Calculated properties

We ran DFT (PBEsol) on Sr2ZnCdO2Se2 (Cm) and found that its hole effective mass (harmonic mean over directions) is 0.395 mₑ, its isotropic shear modulus μ (Hill approximation) is 24.70 GPa, its Hill Young's modulus E$_H$ is 64.94 GPa, its Poisson's ratio (Hill) is 0.315 and its longitudinal sound velocity v$_l$ (polycrystalline) is 4.204 km/s.